HSE06 hybrid DFT predicts that InTlNa2F6 (R3, no. 146) (under +3% shear between [0001] and [11-20]) has a calculated bandgap energy of 5.23 eV.

HSE06 hybrid DFT gives HgZn2Se3 (Cc) a calculated bandgap energy of 1.38 eV.

r2SCAN meta-GGA predicts that CaPbSe2 (R-3m) has a calculated bandgap energy of 1.83 eV.

Experimentally, TaKO3 (Pm-3m) has a band gap of 3.5 eV (perovskite, approximate). PBEsol0 predicts that cubic TaKO3 has a calculated bandgap energy of 4.22 eV.

HSE06 hybrid DFT gives NiPtV6 (Pm-3, no. 200) a calculated bandgap energy of 0.00 eV.

HSE06 hybrid DFT gives HfTaNbAu (F-43m) a calculated bandgap energy of 0.00 eV.

PBE0-1/3 gives AlLiCs2Cl6 (Fm-3m, no. 225) (under 1.5 GPa pressure) a calculated bandgap energy of 6.92 eV.

r2SCAN+SOC gives ZnHgSTe (I2_12_12_1, no. 24) (+1.5% [001] uniaxial strain, lateral dimensions fixed) a calculated bandgap energy of 0.50 eV.

HSE06 hybrid DFT gives ScIr2In (Fm-3m) a calculated bandgap energy of 0.00 eV.

HSE06 hybrid DFT gives InLu2Se (R-3m, no. 166) a calculated bandgap energy of 0.00 eV.

HSE06 hybrid DFT predicts that TaZr2SiC4 (P3m1, no. 156) (-1.5% isotropic strain within the (11-20) plane) has a calculated bandgap energy of 0.00 eV.

r2SCAN meta-GGA gives wolframite InTaO4 (P2/c) a calculated bandgap energy of 4.21 eV.

DFT (PBEsol) gives scheelite-type BaWO4 (I41/a) (+3% biaxial strain in the (001) plane, other dimensions held) a calculated bandgap energy of 4.70 eV.

HSE12s predicts that CoDySi3 (I4mm, no. 107) (with the lattice vectors of DyIrSi3) has a calculated bandgap energy of 0.00 eV.

HSE06 hybrid DFT predicts that GaInSc5N7 (R3m, no. 160) has a calculated bandgap energy of 1.76 eV.

DD-RSH-CAM gives H4PbNCl3 (R3, no. 146) a calculated bandgap energy of 4.52 eV.

HSE06 hybrid DFT predicts that SnInZnBa (R3m, no. 160) has a calculated bandgap energy of 0.00 eV.

TM gives Nb5TaSn2 (P-4m2) a calculated bandgap energy of 0.00 eV.

DFT (PBEsol) gives NbRhNi4 (F-43m) a calculated bandgap energy of 0.00 eV.

MN15-L gives infinite-layer NiLaO2 (-1% isotropic strain within the (100) plane) a calculated bandgap energy of 0.00 eV.

HISS gives Lu2Ge2O7 (C2/m, no. 12) (with the lattice vectors of Lu2Si2O7) a calculated bandgap energy of 7.04 eV.

HSE06 hybrid DFT predicts that Pt3TiZr2GeSi2 (Imm2, no. 44) has a calculated bandgap energy of 1.72 eV.

HSE06 hybrid DFT predicts that W4InScCu2O16 (C2, no. 5) has a calculated bandgap energy of 2.26 eV.

mBJ gives Cd2Be2S3Se (Pmm2) a calculated bandgap energy of 2.80 eV.

Experimentally, GaSb (sphalerite, F-43m) has a band gap of 0.72 eV. DFT-LDA gives GaSb (R-3m) a calculated bandgap energy of 0.00 eV.

WC predicts that Sn3Ag (P4/mmm, no. 123) has a calculated bandgap energy of 0.00 eV.

HSE06 hybrid DFT gives GaAg2Sc (P4/mmm, no. 123) (with the lattice vectors of ScPd2Ga) a calculated bandgap energy of 0.00 eV.

HSE06 hybrid DFT gives rhombohedral BiAlO3 (R3c) (+1.6% biaxial strain in the (11-20) plane) a calculated bandgap energy of 4.17 eV.

HSE06 hybrid DFT gives Pt2Sn2S7Te (Cm, no. 8) (under +5.4% shear between [001] and [010]) a calculated bandgap energy of 1.13 eV.

HSE06 hybrid DFT predicts that LaAl2Ca (Fm-3m, no. 225) has a calculated bandgap energy of 0.00 eV.

HSE06 hybrid DFT gives Al2GaIn3Sb6 (P3m1, no. 156) a calculated bandgap energy of 0.43 eV.

TASK predicts that M-type TaLuO4 (C2/c, no. 15) has a calculated bandgap energy of 5.24 eV.